Formula & Space group & System & Theory & Remark & Result \\
\hline
4H-SiC & - & Mo_C, 4H crystal, +2 charged defects at 1E20 cm^-3, Mo relaxes away from the C h-site, interstitial-like with an adjacent vacancy, no scattering by free electrons or holes, direction-averaged & PBEsol (partly with r2SCAN force constants) + T-matrix and Boltzmann transport & the same calculation in r2SCAN missed its lab check on dopants that give free carriers; from a small supercell, whose images affect the defect strongly & phonon thermal conductivity at room temperature with the defect's mass mismatch but unchanged force constants 165 W/mK \\
rhombohedral ZnInGaO₄ & R3m & Ta_Zn, orientationally averaged, ordered configuration, 1×10²⁰ cm⁻³ defects in the +3 charge state, without scattering by free carriers & r2SCAN + T-matrix and Boltzmann transport & this method missed its lab check on dopants that give free carriers; the defect's scattering is probably a little low; the real, disordered material conducts heat much less well & lattice contribution to thermal conductivity at room temperature including boundary scattering with Lb = 20 nm 4.45 W/mK; lattice contribution to thermal conductivity at room temperature including boundary scattering with Lb = 100 nm 6.84 W/mK; lattice contribution to thermal conductivity at room temperature including boundary scattering with Lb = 1000 nm 10.9 W/mK \\
wurtzite InN & - & Ge_In, charge state +1, free-carrier scattering neglected, defect concentration 1 × 10²⁰ cm⁻³, directionally averaged & PBEsol (partly with r2SCAN force constants) + T-matrix and Boltzmann transport & the same calculation in r2SCAN missed its lab check on dopants that give free carriers; the defect's scattering is probably a little low; the host's gap nearly or wholly closes in this functional & lattice thermal conductivity κL at room temperature including only the force-constant perturbation of the defect 76.8 W/mK \\
sapphire (Al₂O₃) & - & Hf_Al, uncharged, 1 unpaired spin per defect, 1×10^20 defects per cm³, mean over directions & HSE06 (partly with r2SCAN force constants) + T-matrix and Boltzmann transport & the same calculation in r2SCAN missed its lab check; leaves out scattering by the defect's spin or reorientation; may not be converged in the phonon mesh; the force constants are rough & lattice contribution to thermal conductivity at room temperature including boundary scattering with Lb = 20 nm 10.6 W/mK; lattice contribution to thermal conductivity at room temperature including boundary scattering with Lb = 100 nm 15.5 W/mK; lattice contribution to thermal conductivity at room temperature including boundary scattering with Lb = 1000 nm 20.6 W/mK \\